* cubic Ga1 Pt1 V6 in Pm-3, #200: PET-OMat-S (machine-learned potential) longitudinal speed of sound in a polycrystal 5.755 km/s, transverse speed of sound in a polycrystal 2.973 km/s, elastic Debye temperature 413.1 K
* monoclinic ordered Sn0.25Si0.625Ge0.125 in Pm, #6: DFT (PBEsol) longitudinal speed of sound in a polycrystal 5.773 km/s, transverse speed of sound in a polycrystal 3.355 km/s, elastic Debye temperature 386.7 K
* monoclinic O1 S1 Zn2 in Pm, #6: DFT (PBEsol) longitudinal speed of sound in a polycrystal 5.547 km/s, transverse speed of sound in a polycrystal 2.693 km/s, elastic Debye temperature 364.5 K
* half-Heusler NaCdAs: DFT (PBEsol) longitudinal speed of sound in a polycrystal 3.944 km/s, transverse speed of sound in a polycrystal 2.245 km/s, elastic Debye temperature 261.0 K
* cubic Ta1 Te4 Tl3 in I-43m, #217: PET-OMat-S (machine-learned potential) longitudinal speed of sound in a polycrystal 1.643 km/s, transverse speed of sound in a polycrystal 0.637 km/s, elastic Debye temperature 64.13 K
* monoclinic Ga1 In2 P3 Y6 in C2/m, #12: DFT (PBEsol) longitudinal speed of sound in a polycrystal 4.668 km/s, transverse speed of sound in a polycrystal 2.595 km/s, elastic Debye temperature 295.8 K
* cubic Mg1 Ni4 Zr1 in F-43m, #216: MACE-MPA-0 (machine-learned potential) longitudinal speed of sound in a polycrystal 5.915 km/s, transverse speed of sound in a polycrystal 3.192 km/s, elastic Debye temperature 445.4 K
* orthorhombic ordered AlP0.25As0.75 in Amm2, #38: DFT (PBEsol) longitudinal speed of sound in a polycrystal 6.201 km/s, transverse speed of sound in a polycrystal 3.475 km/s, elastic Debye temperature 409.2 K
* AuCu3-type YTl3: PET-OMAD-S (machine-learned potential) longitudinal speed of sound in a polycrystal 2.678 km/s, transverse speed of sound in a polycrystal 1.357 km/s, elastic Debye temperature 153.7 K
* ZrTiZn10 in C2/m: DFT (PBEsol) longitudinal speed of sound in a polycrystal 4.873 km/s, transverse speed of sound in a polycrystal 2.688 km/s, elastic Debye temperature 363.4 K
* In5GaAs2P2Sb2 in C2: MACE-MPA-0+D3(BJ) (machine-learned potential) longitudinal speed of sound in a polycrystal 4.038 km/s, transverse speed of sound in a polycrystal 2.022 km/s, elastic Debye temperature 221.0 K
* cubic Mg1 Pd1 Rh1 Y1 in F-43m, #216: SevenNet-l3i5 (machine-learned potential) longitudinal speed of sound in a polycrystal 4.274 km/s, transverse speed of sound in a polycrystal 1.740 km/s, elastic Debye temperature 221.2 K
* orthorhombic C1 N1 Ti3 V1 in Imm2, #44: DFT (PBEsol) longitudinal speed of sound in a polycrystal 8.182 km/s, transverse speed of sound in a polycrystal 4.671 km/s, elastic Debye temperature 671.2 K
* ZrRuNiIn in F-43m: MACE-MPA-0 (machine-learned potential) longitudinal speed of sound in a polycrystal 4.671 km/s, transverse speed of sound in a polycrystal 2.067 km/s, elastic Debye temperature 272.2 K
* orthorhombic Ta1 Ti1 W4 in Cmm2, #35: DFT (PBEsol) longitudinal speed of sound in a polycrystal 4.840 km/s, transverse speed of sound in a polycrystal 2.492 km/s, elastic Debye temperature 329.5 K
* NbVIr2O8 in Immm: DFT (PBEsol) longitudinal speed of sound in a polycrystal 6.696 km/s, transverse speed of sound in a polycrystal 3.208 km/s, elastic Debye temperature 488.2 K